crystal & symmetry & theory & result \\
\hline
KAgCrBr$_6$ & P312 & r²SCAN+U+rVV10 & resistivity times mean free path along worst axis 115 ×10⁻¹⁶ Ω m²; spin polarisation of current 100 % \\
Ca$_3$ZrRh$_4$ & P4/mmm & r2SCAN & resistivity times mean free path along worst axis 15.4 ×10⁻¹⁶ Ω m² \\
La$_3$RhIr & C2/m & r2SCAN & resistivity times mean free path along worst axis 38.9 ×10⁻¹⁶ Ω m² \\
CaY2Zn6 & P6/mmm & r2SCAN & resistivity times mean free path along worst axis 23.7 ×10⁻¹⁶ Ω m² \\
Fe$_4$Ni$_5$Rh$_2$ & P-1 & r2SCAN & resistivity times mean free path along worst axis 13.6 ×10⁻¹⁶ Ω m²; spin polarisation of current 72 % \\
AgAu$_6$ & P4/mmm & r2SCAN & resistivity times mean free path along worst axis 17.4 ×10⁻¹⁶ Ω m² \\
Sc$_3$TiAl$_8$ & R3m & r2SCAN & resistivity times mean free path along worst axis 28.9 ×10⁻¹⁶ Ω m²; spin polarisation of current -24 % \\
rhombohedral BiAlAu$_6$Ba$_2$ & R-3m & r2SCAN & resistivity times mean free path along worst axis 36.5 ×10⁻¹⁶ Ω m² \\
La$_4$PdPt$_3$ & Pmm2 & r2SCAN & resistivity times mean free path along worst axis 19.9 ×10⁻¹⁶ Ω m² \\
Y$_6$RhP$_2$Se$_3$ & C2/m & r2SCAN & resistivity times mean free path along worst axis 53.7 ×10⁻¹⁶ Ω m² \\
Pd$_{12}$CuSn$_3$ & P4/mmm & r2SCAN & resistivity times mean free path along worst axis 20.6 ×10⁻¹⁶ Ω m² \\
Co$_3$Zn$_2$Ga$_2$ & R-3m & r2SCAN & resistivity times mean free path along worst axis 14.3 ×10⁻¹⁶ Ω m² \\
MgPdGa$_5$ & P4/mmm & r2SCAN & resistivity times mean free path along worst axis 11.3 ×10⁻¹⁶ Ω m² \\
AgIn$_5$Ga & C2/c & r2SCAN & resistivity times mean free path along worst axis 14.0 ×10⁻¹⁶ Ω m² \\
HfNiIrPt & Pmmm & r2SCAN & resistivity times mean free path along worst axis 22.7 ×10⁻¹⁶ Ω m²; spin polarisation of current -18 % \\
Mg$_2$AlSi$_2$ & P-1 & r2SCAN & resistivity times mean free path along worst axis 25.1 ×10⁻¹⁶ Ω m² \\
Ba$_3$AgIn$_2$ & Cmmm & r2SCAN & resistivity times mean free path along worst axis 48.1 ×10⁻¹⁶ Ω m² \\
RhTeS$_2$ & R-3m & r2SCAN & resistivity times mean free path along worst axis 81.1 ×10⁻¹⁶ Ω m² \\
Cs$_3$Au$_2$ & Pnma & r2SCAN & resistivity times mean free path along worst axis 83.4 ×10⁻¹⁶ Ω m² \\
YScRh & Pnma & r2SCAN & resistivity times mean free path along worst axis 40.6 ×10⁻¹⁶ Ω m² \\
Zr$_3$SiC$_2$ & P6$_3$/mmc & r2SCAN & resistivity times mean free path along worst axis 17.6 ×10⁻¹⁶ Ω m² \\
FeCoPd$_2$ & Cm & r2SCAN & resistivity times mean free path along worst axis 14.7 ×10⁻¹⁶ Ω m²; spin polarisation of current 69 % \\
Y2ScPt3Si4 & P-4m2 & r2SCAN & resistivity times mean free path along worst axis 60.7 ×10⁻¹⁶ Ω m² \\
Y$_3$RhIr$_2$In$_2$Ge & Amm2 & r2SCAN & resistivity times mean free path along worst axis 29.4 ×10⁻¹⁶ Ω m² \\